Simulation summary

r2SCAN+rVV10 run on Rb₃Tl₂S₄ [#15] finished: thallium electric field gradient (Vzz) = -6.12 ×10²¹ V/m², EFG asymmetry parameter η at the Tl site = 1
r2SCAN+U run on NiPdUO₆ [#102] finished: nickel electric field gradient (Vzz) = 0.63 ×10²¹ V/m², EFG asymmetry parameter η at the Ni site = 0.29, size of the Ni NMR quadrupolar coupling CQ = 2.47 MHz, Ni NQR frequency ν_NQR (highest line) = 1.25 MHz
r²SCAN run on V₂Ni₃Ru₃ [#47] finished: vanadium electric field gradient (Vzz) = 0.83 ×10²¹ V/m², EFG asymmetry parameter η at the V site = 0.84, size of the V NMR quadrupolar coupling CQ = 1.04 MHz, V NQR frequency ν_NQR (highest line) = 0.207 MHz
r²SCAN run on V₃FeCo₄ [#38] finished: iron electric field gradient (Vzz) = 2.12 ×10²¹ V/m², EFG asymmetry parameter η at the Fe site = 0.14
r2SCAN+rVV10 run on LaTeBr [#62] finished: bromine electric field gradient (Vzz) = 8.62 ×10²¹ V/m², EFG asymmetry parameter η at the Br site = 0.23, size of the Br NMR quadrupolar coupling CQ = 64.4 MHz, Br NQR frequency ν_NQR (highest line) = 32.5 MHz
r2SCAN+U run on layered Li₂MnO₃ finished: manganese electric field gradient (Vzz) = 0.53 ×10²¹ V/m², EFG asymmetry parameter η at the Mn site = 0.23, size of the Mn NMR quadrupolar coupling CQ = 4.25 MHz, Mn NQR frequency ν_NQR (highest line) = 1.26 MHz
r²SCAN run on Sr₂Ir₃ZnGe₄ [#115] finished: strontium electric field gradient (Vzz) = 2.99 ×10²¹ V/m², EFG asymmetry parameter η at the Sr site = 0.64, size of the Sr NMR quadrupolar coupling CQ = 22.1 MHz, Sr NQR frequency ν_NQR (highest line) = 3.55 MHz, zinc electric field gradient (Vzz) = 1.56 ×10²¹ V/m², EFG asymmetry parameter η at the Zn site = 0.00
r²SCAN run on MoMn2P [Cmcm] finished: molybdenum electric field gradient (Vzz) = 1.89 ×10²¹ V/m², EFG asymmetry parameter η at the Mo site = 0.30, size of the Mo NMR quadrupolar coupling CQ = 1.00 MHz, Mo NQR frequency ν_NQR (highest line) = 0.296 MHz, manganese electric field gradient (Vzz) = -1.21 ×10²¹ V/m², EFG asymmetry parameter η at the Mn site = 0.85
r2SCAN+rVV10 run on BaGdAgSe₃ [#63] finished: silver electric field gradient (Vzz) = -2.25 ×10²¹ V/m², EFG asymmetry parameter η at the Ag site = 1, barium electric field gradient (Vzz) = -1.07 ×10²¹ V/m², EFG asymmetry parameter η at the Ba site = 0.37, size of the Ba NMR quadrupolar coupling CQ = 6.12 MHz, Ba NQR frequency ν_NQR (highest line) = 3.13 MHz
r²SCAN run on CaZn₄Ge₂ [#10] finished: calcium electric field gradient (Vzz) = 0.91 ×10²¹ V/m², EFG asymmetry parameter η at the Ca site = 0.06, size of the Ca NMR quadrupolar coupling CQ = 0.895 MHz, Ca NQR frequency ν_NQR (highest line) = 0.192 MHz, germanium electric field gradient (Vzz) = 9.66 ×10²¹ V/m², EFG asymmetry parameter η at the Ge site = 0.07
r²SCAN run on Ca₂Pd₆Sb₃ [#189] finished: calcium electric field gradient (Vzz) = 0.98 ×10²¹ V/m², EFG asymmetry parameter η at the Ca site = 0.00, size of the Ca NMR quadrupolar coupling CQ = 0.966 MHz, Ca NQR frequency ν_NQR (highest line) = 0.207 MHz, antimony electric field gradient (Vzz) = 2.62 ×10²¹ V/m², EFG asymmetry parameter η at the Sb site = 0.32
r²SCAN run on RaMg(CO₃)₂ [#166] finished: radium electric field gradient (Vzz) = 13.8 ×10²¹ V/m², EFG asymmetry parameter η at the Ra site = 0.00, magnesium electric field gradient (Vzz) = 0.29 ×10²¹ V/m², EFG asymmetry parameter η at the Mg site = 0.00, size of the Mg NMR quadrupolar coupling CQ = 1.40 MHz, Mg NQR frequency ν_NQR (highest line) = 0.420 MHz
r²SCAN run on Sr₃Cu₄Zn₂ [#12] finished: zinc electric field gradient (Vzz) = 6.43 ×10²¹ V/m², EFG asymmetry parameter η at the Zn site = 0.39, size of the Zn NMR quadrupolar coupling CQ = 19.0 MHz, Zn NQR frequency ν_NQR (highest line) = 5.53 MHz
r2SCAN+rVV10 run on TlCeP₂Se₆ [#14] finished: thallium electric field gradient (Vzz) = 6.30 ×10²¹ V/m², EFG asymmetry parameter η at the Tl site = 0.36
r²SCAN run on CaYCuSi3 [Fmmm] finished: calcium electric field gradient (Vzz) = -0.68 ×10²¹ V/m², EFG asymmetry parameter η at the Ca site = 0.02, size of the Ca NMR quadrupolar coupling CQ = 0.670 MHz, Ca NQR frequency ν_NQR (highest line) = 0.144 MHz, yttrium electric field gradient (Vzz) = -1.23 ×10²¹ V/m², EFG asymmetry parameter η at the Y site = 0.36
r2SCAN+rVV10 run on Pb₅SnS₆ [#12] finished: tin electric field gradient (Vzz) = 0.34 ×10²¹ V/m², EFG asymmetry parameter η at the Sn site = 0.01
r²SCAN run on Na2CeWN4 [Pmn21] finished: sodium electric field gradient (Vzz) = 1.14 ×10²¹ V/m², EFG asymmetry parameter η at the Na site = 0.95, size of the Na NMR quadrupolar coupling CQ = 2.86 MHz, Na NQR frequency ν_NQR (highest line) = 1.63 MHz, cerium electric field gradient (Vzz) = 7.19 ×10²¹ V/m², EFG asymmetry parameter η at the Ce site = 0.49
r2SCAN+U run on Ba₂Mn₂PO₃F₇ [#14] finished: phosphorus electric field gradient (Vzz) = 7.86 ×10²¹ V/m², EFG asymmetry parameter η at the P site = 0.24
r²SCAN run on NdPdSb₂ [#129] finished: palladium electric field gradient (Vzz) = 3.02 ×10²¹ V/m², EFG asymmetry parameter η at the Pd site = 0.00, size of the Pd NMR quadrupolar coupling CQ = 48.2 MHz, Pd NQR frequency ν_NQR (highest line) = 14.5 MHz
r²SCAN run on Co₄As₃S₅ [#146] finished: arsenic electric field gradient (Vzz) = 25.3 ×10²¹ V/m², EFG asymmetry parameter η at the As site = 0.06, size of the As NMR quadrupolar coupling CQ = 190 MHz, As NQR frequency ν_NQR (highest line) = 95.1 MHz
r²SCAN run on CaZnOS [#62] finished: calcium electric field gradient (Vzz) = -3.47 ×10²¹ V/m², EFG asymmetry parameter η at the Ca site = 0.70, size of the Ca NMR quadrupolar coupling CQ = 3.43 MHz, Ca NQR frequency ν_NQR (highest line) = 0.696 MHz, zinc electric field gradient (Vzz) = -5.82 ×10²¹ V/m², EFG asymmetry parameter η at the Zn site = 0.49
r²SCAN run on Zr₅MnSb₃ [#189] finished: manganese electric field gradient (Vzz) = -4.20 ×10²¹ V/m², EFG asymmetry parameter η at the Mn site = 0.01, size of the Mn NMR quadrupolar coupling CQ = 33.5 MHz, Mn NQR frequency ν_NQR (highest line) = 10.0 MHz
r2SCAN+rVV10 run on RbAgHfTeSeS [#11] finished: rubidium electric field gradient (Vzz) = 2.82 ×10²¹ V/m², EFG asymmetry parameter η at the Rb site = 0.50, size of the Rb NMR quadrupolar coupling CQ = 9.10 MHz, Rb NQR frequency ν_NQR (highest line) = 4.73 MHz, silver electric field gradient (Vzz) = -0.60 ×10²¹ V/m², EFG asymmetry parameter η at the Ag site = 0.27
r2SCAN+rVV10 run on C₁₈H₁₂CrN₃O₂ [#2] finished: chromium electric field gradient (Vzz) = 3.97 ×10²¹ V/m², EFG asymmetry parameter η at the Cr site = 0.69, size of the Cr NMR quadrupolar coupling CQ = 14.4 MHz, Cr NQR frequency ν_NQR (highest line) = 7.76 MHz
r²SCAN run on MgAuGa5 [P4/mmm] finished: magnesium electric field gradient (Vzz) = 0.50 ×10²¹ V/m², EFG asymmetry parameter η at the Mg site = 0.00, size of the Mg NMR quadrupolar coupling CQ = 2.42 MHz, Mg NQR frequency ν_NQR (highest line) = 0.726 MHz
r2SCAN+rVV10 run on AgCrP₂S₆ [#13] finished: silver electric field gradient (Vzz) = 3.71 ×10²¹ V/m², EFG asymmetry parameter η at the Ag site = 0.20, chromium electric field gradient (Vzz) = 1.59 ×10²¹ V/m², EFG asymmetry parameter η at the Cr site = 0.68, size of the Cr NMR quadrupolar coupling CQ = 5.75 MHz, Cr NQR frequency ν_NQR (highest line) = 3.09 MHz
r2SCAN+rVV10 run on La₄Y₃ScSe₈ [#166] finished: yttrium electric field gradient (Vzz) = 0.34 ×10²¹ V/m², EFG asymmetry parameter η at the Y site = 0.52, scandium electric field gradient (Vzz) = -0.15 ×10²¹ V/m², EFG asymmetry parameter η at the Sc site = 0.00, size of the Sc NMR quadrupolar coupling CQ = 0.817 MHz, Sc NQR frequency ν_NQR (highest line) = 0.175 MHz
r2SCAN+rVV10 run on SrFeB [#129] finished: strontium electric field gradient (Vzz) = -9.76 ×10²¹ V/m², EFG asymmetry parameter η at the Sr site = 0.00, size of the Sr NMR quadrupolar coupling CQ = 72.0 MHz, Sr NQR frequency ν_NQR (highest line) = 12.0 MHz, iron electric field gradient (Vzz) = 6.69 ×10²¹ V/m², EFG asymmetry parameter η at the Fe site = 0.00
r2SCAN+rVV10 run on KAgTiSe₃ [#11] finished: potassium electric field gradient (Vzz) = -0.92 ×10²¹ V/m², EFG asymmetry parameter η at the K site = 0.54, size of the K NMR quadrupolar coupling CQ = 1.35 MHz, K NQR frequency ν_NQR (highest line) = 0.705 MHz, silver electric field gradient (Vzz) = -1.93 ×10²¹ V/m², EFG asymmetry parameter η at the Ag site = 0.27
r²SCAN run on Ba2Zn3InAl4 [P-4m2] finished: barium electric field gradient (Vzz) = 4.23 ×10²¹ V/m², EFG asymmetry parameter η at the Ba site = 0.44, size of the Ba NMR quadrupolar coupling CQ = 24.2 MHz, Ba NQR frequency ν_NQR (highest line) = 12.5 MHz, indium electric field gradient (Vzz) = -10.2 ×10²¹ V/m², EFG asymmetry parameter η at the In site = 0.00
r²SCAN run on Sc₄MgC₂Se [#187] finished: magnesium electric field gradient (Vzz) = -1.36 ×10²¹ V/m², EFG asymmetry parameter η at the Mg site = 0.00, size of the Mg NMR quadrupolar coupling CQ = 6.53 MHz, Mg NQR frequency ν_NQR (highest line) = 1.96 MHz, carbon electric field gradient (Vzz) = 0.49 ×10²¹ V/m², EFG asymmetry parameter η at the C site = 0.00
r²SCAN run on InGa3 [Cmcm] finished: indium electric field gradient (Vzz) = 3.92 ×10²¹ V/m², EFG asymmetry parameter η at the In site = 0.63, size of the In NMR quadrupolar coupling CQ = 73.3 MHz, In NQR frequency ν_NQR (highest line) = 11.8 MHz